DD-RSH-CAM run on ordered AlP₀.₈₇₅As₀.₁₂₅ in R3m finished: theoretical smallest direct gap = 3.170 eV
DSH run on Cu1 In1 Mg2 Se4 in I4̄2m finished: theoretical smallest direct gap = 2.564 eV
GW (G0W0@HSE06) run on Cd1 S2 Se2 Zn3 in R3m finished: theoretical smallest direct gap = 2.202 eV
HSE06+D3 run on F (fluorine) in Cmce, at 2 GPa finished: theoretical smallest direct gap = 6.382 eV
evGW@r²SCAN run on Rb2 Sc1 Se4 Y1 in P2/m, +2.4% uniaxial strain along [001], other dimensions held finished: theoretical smallest direct gap = 3.843 eV
LDA run on CsRbSr2Bi2 in P4mm finished: theoretical smallest direct gap = 0.763 eV
rev-vdW-DF2 run on ordered Mg₀.₄Cd₀.₆S in R3m finished: theoretical smallest direct gap = 1.549 eV
PBEsol run on Bi1 Ge2 Sb1 Se5 in Cm, -0.5% uniaxial strain along [100] (remark: doubtful: the gap is so narrow that the bands may be crossed or inverted) finished: theoretical smallest direct gap = 0.285 eV